scalar-relativistic LDA gives an isolated pair of neutral Te atoms (lowest electronic state found, classical scattering by the repulsive part of the potential, by centre-of-mass energy) (remark: not checked against measurements) a momentum-transfer cross section (at 100 eV) of 5.86 Å², a momentum-transfer cross section (at 300 eV) of 3.76 Å², a momentum-transfer cross section (at 1000 eV) of 2.13 Å² and a momentum-transfer cross section (at 3000 eV) of 1.13 Å².

scalar-relativistic PBE0 gives a free pair of neutral silicon and zirconium atoms (energy: CM frame, scattering: classical, potential: repulsive part, state: lowest found) (remark: not checked against measurements) a momentum-transfer cross section (at 100 eV) of 3.85 Å², a momentum-transfer cross section (at 300 eV) of 2.27 Å², a momentum-transfer cross section (at 1000 eV) of 1.08 Å² and a momentum-transfer cross section (at 3000 eV) of 0.512 Å².

scalar-relativistic r2SCAN gives a free pair of neutral scandium and krypton atoms (energy: CM frame, scattering: classical, potential: repulsive part, state: lowest found) (remark: not checked against measurements) a momentum-transfer cross section (at 100 eV) of 4.33 Å², a momentum-transfer cross section (at 300 eV) of 2.52 Å², a momentum-transfer cross section (at 1000 eV) of 1.23 Å² and a momentum-transfer cross section (at 3000 eV) of 0.597 Å².

scalar-relativistic CCSD(T) gives an isolated pair of neutral Sn and Pt atoms (lowest electronic state found, classical scattering by the repulsive part of the potential, by centre-of-mass energy) (remark: not checked against measurements) a momentum-transfer cross section (at 100 eV) of 5.68 Å² and a momentum-transfer cross section (at 300 eV) of 3.77 Å².